Calculated properties

According to TASK, interstitial H near the interface of amorphous Al2O3 on monolayer MoS2 (0.3 Å into the monolayer MoS2 from interface 2, bonded to 1 O at charge +1, bonded to 1 S at charge -1) (remark: one site in one model; shallow levels aren't counted; includes a wider rearrangement of the stack; its depth differs with its charge) has a stable charge across the gap of monolayer MoS2 of 1 e.